Computed values

crystal; space group; case; theory; remark; formation energy E_f [eV]
MgCu₂P₂O₈; No. 5; neutral missing O atom (site 2 of 4), 52 atoms per supercell, pure elements as reference; PBEsol; doubtful; 3.25
KMnCl₃; No. 2; neutral missing Cl atom (site 1 of 3), 30 atoms per supercell, pure elements as reference; HSE06; -; 4.27
SrLaTeSe; No. 160; neutral missing Te atom, 28 atoms per supercell, pure elements as reference; r2SCAN+D3(BJ)-ATM; -; 4.57
Cu₄GaGe; No. 12; neutral Ga on the Cu site (next to 7 Cu, 4 Ga and 1 Ge), 24 atoms per supercell, pure elements as reference; r2SCAN; -; 0.50
Sb₆S₄Te₅; -; neutral Te on the S site (site 1 of 4) in a sheet, 30 atoms per supercell, pure elements as reference; SevenNet-l3i5 (machine-learned potential); -; -0.05
Sr2Pt4Ga3As; C222; neutral Ga vacancy (5-fold site), 30-atom cell, from the pure elements; HSE06; doubtful: it includes the strain energy of another functional's geometry; 1.97
Hf₂Se₃Te; No. 10; neutral Te on the Se site (site 3 of 3), 24 atoms per supercell, pure elements as reference; TM; doubtful: it includes the strain energy of another functional's geometry; 0.79
WNbS₄; No. 187; neutral missing Nb atom, 24 atoms per supercell, pure elements as reference; r2SCAN+D3(BJ); -; 6.01
GaAl₅As₃Sb₃; No. 6; neutral missing As atom (site 2 of 3), 24 atoms per supercell, pure elements as reference; PET-OMat-S (machine-learned potential); -; 3.55
Hf4ZrSTe9; -; neutral Te vacancy (site 4 of 9) in a sheet, 30-atom cell, from the pure elements; PET-MAD-S 1.6 (machine-learned potential); -; 2.44
MgZn₅S₅Se; No. 6; neutral missing S atom (site 5 of 5), 24 atoms per supercell, pure elements as reference; LDA; -; 3.93
LaAu₉Zn₃; No. 2; neutral Au self-interstitial, 26 atoms per supercell, pure elements as reference; SG4; doubtful: it includes the strain energy of another functional's geometry; 1.06
Ca₂MgZn₄Al₃; No. 115; neutral missing Zn atom (site 2 of 3), 30 atoms per supercell, pure elements as reference; BEEF-vdW; doubtful: it includes the strain energy of another functional's geometry; 0.62
alpha-cristobalite GeO₂; -; neutral O self-interstitial, oxygen-rich, 24 atoms/cell; r2SCAN; -; 1.86
SnGe₄SiN₈; No. 216; neutral Ge on the N site (next to 3 Ge and 1 Si), 28 atoms per supercell, pure elements as reference; OFR2; doubtful: it includes the strain energy of another functional's geometry; 5.81
NaTlCdTe₂; No. 12; neutral Li in an interstitial position, 30 atoms per supercell, pure elements as reference; rev-vdW-DF2; doubtful: it includes the strain energy of another functional's geometry; -0.26
Li₂HgHF₆; No. 12; neutral missing F atom (next to 1 Hg and 2 Li), 30 atoms per supercell, pure elements as reference; r2SCAN+SOC; doubtful: it includes the strain energy of another functional's geometry; 1.18
In6Al2P5As3; P1; neutral In vacancy (site 2 of 6), 32-atom cell, from the pure elements; PET-OMat-S (machine-learned potential); -; 3.47
Fe₉Co₂Pt; No. 123; neutral missing Co atom, 24 atoms per supercell, pure elements as reference; r2SCAN; -; 2.46
MgZnGa; No. 12; neutral Ar in an interstitial position, 24 atoms per supercell, pure elements as reference; PBEsol; -; 4.06
PbGe₄O₉; No. 5; neutral H in an interstitial position, 28 atoms per supercell, pure elements as reference; HSE06; doubtful: it includes the strain energy of another functional's geometry; 2.04
Y₆GaBi₂; No. 189; neutral missing Y atom (11-fold site), 27 atoms per supercell, pure elements as reference; PBEsol; -; 1.86
Ta2TiC3; P-3m1; neutral Ta-on-Ti antisite, 48-atom cell, from the pure elements; HSE06; doubtful: it includes the strain energy of another functional's geometry; 0.33
YTi₂Rh₂; No. 139; neutral missing Y atom, 25 atoms per supercell, pure elements as reference; HSE06; doubtful: it includes the strain energy of another functional's geometry; 3.83